First-principles data

moissanite-6H (SiC), uniaxial [112̄0] strain of +1%
functional: PET-MAD-S 1.6 (machine-learned potential)
strain energy per atom: 1.359 meV per atom
uniaxial tensile stress (negative in compression): 4.181 GPa

rhombohedral CdIr₄ (R3̄m, no. 166), +0.75% (0001) biaxial strain
functional: vdW-DF
DOS near EF (about ±0.2 eV): 1.009 states/eV per atom
strain energy per atom: 3.037 meV per atom
average in-plane stress (σxx + σyy)/2 (tensile > 0): 3.539 GPa

trigonal AgSb₂AlS₅ (P3m1, no. 156)
functional: r2SCAN+rVV10
E_form: -0.47 eV atom⁻¹

hexagonal WNbS₄ (P6̄m2, no. 187)
functional: MS2
computed Eg: 0.00 eV

Mo3SnS4Se4 (Pmm2)
functional: GFN1-xTB (tight binding)
remark: doubtful: it relaxed to a cell whose proportions differ from the given one's by over 8%
bulk modulus: 50 GPa

HfZr3O8 (Amm2), -1% biaxial strain in the (010) plane
functional: r2SCAN
cell parameter a: 3.557 Å
b-axis length: 7.240 Å
c lattice constant: 10.32 Å
density: 7.248 g/cc
average nearest-neighbour interatomic distance: 2.068 Å
minimum first-shell distance around O: 2.052 Å

monoclinic Al₃GaN₄ (Pm, no. 6), ordered, space group Pm, 33% unlike pairs
functional: WC
remark: doubtful: it includes the strain energy of another functional's geometry
E_form: -1.22 eV atom⁻¹

InTe, sheet
functional: PBEsol
computed Eg: 1.25 eV